Computed values

Calculations on a Zn atom (bonded to 3 O and 1 H; to 4 O without the defect; 1.89 Å from the defect) at an O vacancy holding one H (charge +1; as H on metal; the missing O was bonded to 1 In, 1 Ga and 2 Zn; nearest metals Ga at 1.8 Å, Zn at 2.2 Å, In at 2.5 Å, Zn at 2.9 Å and Ga at 3.2 Å) in a-InGaZnO (In:Ga:Zn = 1:1:2) with LAK on r2SCAN geometries (remark: such values missed their lab check; a learned potential made the glass) yield a QCC C_Q for Zn-67 of 31.9 MHz.
Calculations on a Hf atom (bonded to 6 O at 2.07 to 2.53 Å and 1 Hf at 3.24 Å; 1.7 Å from the defect's centre; 1.4 Å into the monoclinic HfO2 from the interface) at an O vacancy (charge 0; 0.7 Å into the monoclinic HfO2 from the interface) in a stack of m-HfO2(001) on a-SiO2 with HSE (remark: one small model of the interface) yield a ground-state intrinsic atomic orbital (IAO) charge on the hafnium atom of 1.22 e.
Calculations on the reaction NH3(g) → N(surface) + 3/2 H2(g) on N/Ir(100) with 3.4 N atoms nm⁻² adsorbed on the originally clean surface (1.18 nm² slab cell) with rev-vdW-DF2//r2SCAN+rVV10 (remark: r2SCAN+rVV10 missed its lab check; a rebuilt layer, which a real surface needn't reach) yield a mean ΔE_rxn from zero up to this coverage of 0.56 eV.
With binary-encounter-Bethe (BEB) theory on G0W0 levels//ωB97X-D3(BJ), we obtain for gaseous TePh2 (name: diphenyltellurium) (remark: not checked against measurements) a σ_ion (total, electron impact, 8 eV) of 0.226 Å², a σ_ion (total, electron impact, 10 eV) of 1.41 Å², a σ_ion (total, electron impact, 12 eV) of 3.70 Å², a σ_ion (total, electron impact, 15 eV) of 7.89 Å², a σ_ion (total, electron impact, 20 eV) of 15.2 Å² and a σ_ion (total, electron impact, 30 eV) of 25.4 Å².
With r²SCAN, we obtain for platinum at the coincidence-lattice interface of copper (111) with the titanium-terminated (111) face of TiN (one solute atom per 0.66 nm², with TiN strained -2.4% and -2.4% to fit a 4:3 surface-cell match at 30° rotation) (remark: not checked against measurements; an idealized interface, with no sites tried inside the TiN; the conductor would break within itself first) a fracture-surface segregation energy of a solute in Cu, from a bulk substitutional site to the Cu fracture surface, negative if bound of -0.16 eV.
Calculations on an O atom (bonded to 4 In; 2.78 Å from the defect) at an O vacancy holding two H (charge +2; as one H on metal and a hydroxyl; the missing O was bonded to 4 In; nearest metals In at 2.1 Å, In at 2.3 Å, In at 2.5 Å, In at 2.6 Å and Ga at 3.3 Å) in a-InGaZnO (In:Ga:Zn = 4:1:1) with r²SCAN (remark: such values missed their lab check; a learned potential made the glass) yield a ¹⁷O C_Q of 2.02 MHz and a quadrupole asymmetry parameter η of 0.47.
With harmonic transition-state theory on r2SCAN+rVV10//rev-vdW-DF2, we obtain for scission of surface-bound RhCl(CO)2 into surface-bound RhCl(CO) and CO on Rh(100) (remark: the same calculation in rev-vdW-DF2 missed its lab check on barriers; it probably has a faster way to split) a log10(kf/s⁻¹) at 200 °C of 12.4, a log10(kf/s⁻¹) at 300 °C of 12.5, a log10(kf/s⁻¹) at 400 °C of 12.5, a log10 kb (s⁻¹ per site, unit coverages) at 300 °C of 9.2 and a log10 of the fraction of gas-phase collisions with the surface that lead to reaction at 300 °C of 0.0.
With HSE06 ΔSCF on r2SCAN+rVV10 geometries, we obtain for a C atom (in C9H23HfN3; bonded to H, N and C) of the adsorbed product of the step O-Hf(NEtMe)3* + O → O-Hf(NEtMe)2(NMeCHMe)* + OH (earlier: Hf(NEtMe)4 binds at O-H and loses NEtMe as HNEtMe) on hydroxylated monoclinic HfO2(-111), with 2.3 terminal OH and 2.3 bridging OH per nm² (coverage 0.76 per nm²) (remark: its lab check passed, but had no case like this; the product may have lower forms; about the mean of a spin-split line) a binding energy Eb of the carbon 1s level with respect to the vacuum level of the surface without adsorbates (calibrated to one measured line) of 289.49 eV.
With ωB97M-V/SMD//B3LYP-D4, we obtain for the reaction in water in which peracetic acid oxidizes the Si–Si bond of Si(OH)3–SiF3 (a molecular model of silicon) (stepwise oxidative pathway, 1 M etchant, 3 added explicit waters) (remark: this method missed its lab check; the change with temperature is unreliable) a ΔG‡ at 80 °C (maximum rise in G from the reactants or any prior minimum) of 43.0 kJ mol⁻¹ and a log10 of the Eyring rate constant per bond (s⁻¹) at 80 °C and 1 M etchant of 6.5.
With HSE06-D3(BJ)//r2SCAN+rVV10, we obtain for the etch step (*Ge)(*Si)GeF2 + HF(g) → (*Si)GeF3 + *GeH (HF breaking the Ge-Ge back bond; once the site has reacted with 1 F2) on Si0.5Ge0.5(100)-(2×1), with one F on each dimer atom (at the Ge that starts bonded to F at 1.72, F at 1.78, Si at 2.40 and Ge at 2.43 Å, whose 2.43 Å bond breaks, 1.22 nm² cell) (remark: not checked against measurements; one random arrangement of the alloy) an adsorption energy of the pre-reaction complex (negative if exothermic) of -0.44 eV and an energy change on forming the product from the separated reactants of 0.22 eV.
With optB88-vdW//rev-vdW-DF2, we obtain for cyclo[C(CH3)(SiH3)CHCHCHCH]* → cyclo[C(CH3)(SiH2)CHCHCHCH]* + H* on the Si-terminated HfSi(210) surface (b < c < a setting) (remark: not checked against measurements) a reaction energy for separately adsorbed reactants and products of 0.18 eV.
With r2SCAN with a full core hole, we obtain for an O atom (neighbours Ga at 1.85 Å (which has 4 O), In at 2.08 Å (5 O), In at 2.31 Å (5 O); 2.19 Å from the defect) at an O vacancy (charge +2; the missing O was bonded to 2 In and 2 Ga; nearest metals In at 2.1 Å, Ga at 2.2 Å, In at 2.2 Å, Ga at 2.5 Å and Ga at 3.7 Å) in amorphous In-Ga-O with In:Ga = 2:1 (broadened by 1 eV, energy scale aligned to the experimental peak of ZnO) (remark: not checked against measurements; a learned potential made the glass) a σ_peak (O K-edge absorption, 1st of 3 peaks) of 0.91 Mb, a σ_peak (O K-edge, 2nd of 3 peaks) of 0.81 Mb and an absolute height of the 3rd of 3 oxygen K-edge absorption peaks of 0.36 Mb.
Calculations on an O atom (bonded to 1 In and 2 Ga; 3.95 Å from the defect) at an O vacancy with two H 2.2 and 4.7 Å away (charge +2; as one H on metal and a hydroxyl; the missing O was bonded to 2 In, 1 Ga and 1 Zn; the metals nearest to the vacant site are Zn at 2.0 Å, Ga at 2.1 Å, In at 2.5 Å, In at 2.9 Å and Ga at 3.2 Å) in a-InGaZnO (In:Ga:Zn = 1:2:1) with LAK on r2SCAN geometries (remark: such values missed their lab check; a learned potential made the glass) yield a ¹⁷O C_Q of 4.53 MHz.
With r2SCAN+rVV10, we obtain for the etch step (*As)2(*AsBr)InBr → the surface without it + InBr(g) (InBr leaving; once the site has reacted with 1 Br2) on bare (110) facet of InAs (1.57 nm² slab cell) a zero-point energy correction to the reaction energy, products separated of -0.04 eV.
Calculations on wurtzite ZnO:Ga with 4.17% cation-site substitution and 2.08% of cation sites vacant for charge compensation (zero stress, single Zn45Ga2O48 SQS, homogeneous polarization switching via the nonpolar h-BN-like phase) with GGA-PBEsol (remark: the same calculation in r2SCAN+rVV10 missed its lab check; real films switch at far lower fields) yield an Ec (intrinsic, max. path slope, forward) of 18.0 MV/cm and a theoretical intrinsic coercivity from the steepest slope of the polarization-reversal path, backward of 16.9 MV/cm.
With HSE, we obtain for N_O in amorphous In-Ga oxide (In:Ga = 1:5) (remark: a learned potential made the glass; not checked against measurements, and a related check on crystals missed; a single hole may be bound too weakly) a σ[ε(+1/0)], site-to-site of 0.43 eV, a σ[ε(0/-1)], site-to-site of 0.43 eV, a standard deviation over sites of the (+1/0) transition level above the valence band maximum of 0.39 eV and a standard deviation over sites of the (0/-1) transition level above the valence band maximum of 0.41 eV.
With r2SCAN+rVV10, we obtain for Li on As's site in monoclinic As2Se3 (P21/c) (on the 4e site with 3 Se neighbours at a mean 2.42 Å) a Bader charge on Li for defect charge state q = +2 of 0.90 e, a Bader charge on Li for defect charge state q = 0 of 0.90 e and a Bader charge on Li for defect charge state q = -2 of 0.88 e.
With scalar-relativistic ωB97M-V, we obtain for the isolated neutral Hf–Hg diatomic system (most stable electronic state found, E = 0 for the dissociated atoms) (remark: not checked against measurements) an interatomic potential energy U(r) at r = 0.45 Å of 7616.2 eV, an interatomic potential energy U(r) at r = 0.5 Å of 5353.2 eV, an interatomic potential energy U(r) at r = 0.6 Å of 2719.0 eV, an interatomic potential energy U(r) at r = 0.7 Å of 1496.0 eV, an interatomic potential energy U(r) at r = 0.8 Å of 861.2 eV and an interatomic potential energy U(r) at r = 0.9 Å of 512.8 eV.
Calculations on an unsupported 0.49-nm-thick nanosheet with (100) faces, made of Ni2Si (Pnma) (12 atomic planes, both surfaces truncated at the Ni plane 0.63 Å above the next Ni plane, current in the [010] direction at 300 K) with RPBE on rescaled r2SCAN geometries (remark: not checked against measurements) yield a ballistic conductance per width G/W at +0.1 eV relative to the Fermi level of 4.46 G₀/nm.
With rev-vdW-DF2, we obtain for an ordered monolayer of the phosphonic acid C12H24F3O3P (R-PO(OH)2 → RPO3H* + ½ H2, R = 12,12,12-trifluorododecyl) on unmodified RuAl (110) surface (packing density 3.19 molecules/nm², 2 per supercell) (remark: this kind of calculation missed its lab check; r2SCAN+rVV10's magnetism here may be an artefact; such changes were mostly too negative) a work function shift relative to the uncoated surface of -0.77 eV.
With LDA, we obtain for vacancy-compensated Li-doped Hf0.5Zr0.5O2 (monoclinic, P21/c) with 6.25% Li on cation sites and 4.69% vacancies on O sites (stress-free, Hf15Zr15Li2O61 SQS supercell, one configuration) an average low-frequency dielectric constant at constant strain of 17.5, a lowest eigenvalue of the clamped static dielectric tensor of 15.2, a second-largest principal static permittivity at constant strain of 18.3 and a largest principal static dielectric constant at fixed strain of 19.0.
With r²SCAN, we obtain for a pair made of Te-site P and a Te vacancy in zinc-blende TeZn (global-minimum configuration found for each charge state) (remark: not checked against measurements) a ΔV_rel (q = +1, EF = EV) of 5.1 Å³, a relaxation volume of the defect with charge +1, electron chemical potential at the CBM of 21.3 Å³, a (dE_f/dε_∥)_min over orientations, (001) biaxial strain, tension positive, q = +1, EF = E_VBM of -24 meV/%, a (dE_f/dε_∥)_max over orientations, (001) biaxial strain, tension positive, q = +1, EF = E_VBM of -10 meV/%, a strain derivative of the defect formation energy for uniaxial stress along [110] (tensile strain positive), charge state +1, EF at the VBM, minimum over defect orientations of -18 meV/% and a maximum strain derivative of the defect formation energy over orientations, uniaxial tension along [110], charge state +1, Fermi level at the VBM of -5 meV/%.
With rev-vdW-DF2, we obtain for the reaction MoH2Cp2* + H* → MoHCp2* + H2* on Mo/Si-terminated tetragonal MoSi2(110) (remark: this method missed its lab check) an activation barrier from reactants adsorbed at infinite separation of 0.36 eV.
Calculations on a SnSSe (Se-Sn-S from the bottom) on ZrS2 bilayer as its top layer slides from the AbC AbC into the AbC BcA stacking (registry given bottom first, anions in caps, strained to a shared lattice constant a) with r2SCAN+rVV10 (remark: not checked against measurements) yield an in-plane lattice parameter a of 3.706 angstrom, a biaxial lattice strain on ZrS2 of 0.79 %, an in-plane strain of the SnSSe layer (Se-Sn-S from the bottom), biaxial of -0.81 %, an absolute electrostatic potential step across an isolated SnSSe layer on this lattice of 0.303 V, a change in the electrostatic potential step (top vacuum minus bottom vacuum) of -49.9 mV and a switchable out-of-plane polarization P_2D (half the absolute change in dipole per area) of 0.221 pC/m.
With LAK on r2SCAN geometries, we obtain for an In atom (bonded to 6 O at 2.07 to 2.35 Å) in amorphous phase of InGaZnO4 (3 K/ps quench) (defect-free, melt-quenched sample 6) (remark: such values missed their lab check, which had only other elements; a learned potential made the glass) a ¹¹⁵In NMR quadrupolar coupling parameter C_Q of -239 MHz.
Calculations on SiH2I2* → SiHI2* + H* on the Si-terminated NbSi2(10-12) surface with RPBE//rev-vdW-DF2 (remark: the barrier may be far too high, as the top wasn't joined to the reactant; it probably has a faster way to split; no saddle, as the path falls straight to the products; further bonds break past the saddle) yield an apparent barrier along the proposed path, referenced to the gas-phase reactant of -0.05 eV.
With r2SCAN+rVV10 with PBEsol's Born charges and ε∞, we obtain for perovskite BaZrO3 with 1 substitutional Ga_Zr and 1 interstitial H in 8 formula units (stress-free Pm cell, most stable ordering found, pseudocubic frame with a ≤ b ≤ c, single-domain state at 0 K, strain held fixed) (remark: this method missed its lab check; its symmetry isn't settled) a lowest principal static dielectric constant of 40.1, an intermediate principal value of the static permittivity tensor of 42.5 and a largest eigenvalue of the static dielectric tensor of 44.4.
With LDA, we obtain for Ba-deficient BaZrO3 perovskite (1 Ba vacancy and 2 H on interstitial sites per 8 f.u.) (lowest-energy configuration found, zero stress, Pmm2, pseudocubic axes a ≤ b ≤ c) (remark: the same calculation in PBEsol on the r2SCAN+rVV10 structure missed its lab check) an aa component of the electronic dielectric tensor of 4.80, a high-frequency dielectric constant along b of 4.82 and a high-frequency relative permittivity parallel to the c axis of 4.59.
With LAK with a full core hole on r2SCAN geometries, we obtain for an O atom (neighbours Zn at 1.98 Å (which has 4 O), In at 2.15 Å (5 O), In at 2.20 Å (5 O), In at 2.27 Å (6 O)) in a-InGaZnO (In:Ga:Zn = 2:1:3) (undefected host, quenched structure no. 5, broadening width 1 eV, energies corrected to reproduce the experimental peak in ZnO) (remark: not checked against measurements; a learned potential made the glass) a σ_peak (O K-edge absorption, 1st of 3 peaks) of 1.17 Mb, a σ_peak (O K-edge, 2nd of 3 peaks) of 0.66 Mb and an absolute height of the 3rd of 3 oxygen K-edge absorption peaks of 0.42 Mb.
Calculations on ZnO (wurtzite), Na content 16.7% and Y content 16.7% of cation sites (cell and ions relaxed to zero stress, one Zn32Na8Y8O48 SQS cell, single ferroelectric domain) with r2SCAN+rVV10 yield a clamped-ion elastic constant C33 of 256 GPa.
With r2SCAN ΔSCF on r2SCAN+rVV10 geometries, we obtain for a C atom (in CH3; bonded to 3 H, and to 3 Mo of the surface) of reacted SiMe3F (split into C2H6FSi (on Mo) and CH3 (on Mo)) on adsorbate-free Mo(110) (coverage 0.89 × 10¹⁴ cm⁻²) (remark: its lab check passed, but had no case like this; other products may be lower) a C 1s BE (vs. EF, one-point calibration to experiment) of 284.16 eV.
With binary-encounter-Bethe (BEB) theory on Hartree-Fock orbitals with an ωB97M-V threshold, we obtain for gaseous AlMe2(nBu) (name: butyldimethylaluminium) (remark: this method missed its lab check) a peak electron-impact total ionization cross section (TICS) of 19.8 Å².